Computed values

GaIn2BP4 (No. 6) was studied in r2SCAN, where its average volume per atom equals 20.2 Å³/atom.